At the one-shot HSE06 on r2SCAN+rVV10 orbitals and geometries level, a freestanding AlN thin film with (11-20) orientation and 10 cation layers derived from the wurtzite structure (P63mc) (with 1 H2O taken up on each face per 27 Å² cell) (remark: the same calculation in r2SCAN+rVV10 missed its lab check) shows a surface energy (mean of both faces, relative to the crystal and free H2O at 0 K) of 0.83 J/m² and an energy change from the bare film (per H2O taken up, negative if favorable) of -2.711 eV.
At the PBEsol on r2SCAN+rVV10 geometries level, an isolated slab with 8 metal-atom layers built from bulk P42/nmc ZrO$_2$ in the (101) orientation (indexed on a 3.6 × 3.6 × 5.2 Å cell, bare) (remark: not checked against measurements) shows a surface energy (mean of both faces) of 1.19 J/m², an energy relative to the bulk monoclinic (P21/c) phase of 290.1 meV per cation, an energy of the crystal that it was cut from relative to the bulk monoclinic (P21/c) phase of 78.7 meV per cation and a magnitude of the difference between its faces' vacuum levels of 0.00 eV.
At the rev-vdW-DF2 level, the (201) surface of ScSi (Cmcm) (axes: 4.0 × 9.9 × 3.7 Å) (remark: not checked against measurements) shows a surface energy of 1.81 J/m².
According to r2SCAN on r2SCAN+rVV10 geometries, a slab model of the orthorhombic Pca21 HfO$_2$ (100) surface (free-standing, 6 cation layers) (polar axis c, bare) (remark: not checked against measurements) has a surface energy (mean of both faces) of 1.70 J/m², an energy relative to the bulk monoclinic (P21/c) phase of 508.9 meV per cation, an energy of the crystal that it was cut from relative to the bulk monoclinic (P21/c) phase of 61.7 meV per cation and a magnitude of the difference between its faces' vacuum levels of 0.00 eV.